DFT results

Task: estimate the r²SCAN+rVV10 result for Ca(O2)2 (C2/m, No. 12) (remark: the magnetic order is undecided).
Answer: largest atomic magnetic moment 0.34 Bohr magnetons, magnetization 0.37 T, unsigned degree of spin polarisation at EF 100 % and magnetic energy difference ΔE = E_other − EFM (lowest-energy other order) 0.0 meV per magnetic atom